DFT results

[DFT (r2SCAN)] HfPd₆Zr (P6₃/mmc, No. 194): real part of the dielectric function at 633 nm = 28, ε″(633 nm) = 27
[DFT (r2SCAN)] Pd₂Sb₂SrZr (P3̄m1, No. 164): real part of the dielectric function at 633 nm = 12, ε″(633 nm) = 18
[DFT (r2SCAN)] Zr5Al (Cmmm): real part of the dielectric function at 633 nm = -5.2, ε″(633 nm) = 23
[DFT (r2SCAN)] Ge₂Ta (I4/mmm, No. 139): real part of the dielectric function at 633 nm = 5.9, ε″(633 nm) = 24
[DFT (r2SCAN)] AuScSr (P4/nmm, No. 129): real part of the dielectric function at 633 nm = -1.4, ε″(633 nm) = 14
[DFT (r2SCAN)] Hf11Ga10 (I4/mmm): real part of the dielectric function at 633 nm = 2.7, ε″(633 nm) = 23
[DFT (r2SCAN)] Ca₂Pt₂Rh (Immm, No. 71): real part of the dielectric function at 633 nm = -0.08, ε″(633 nm) = 15
[DFT (r2SCAN)] Ag₃Cu₄ (I4/mmm, No. 139): real part of the dielectric function at 633 nm = -13, ε″(633 nm) = 5.1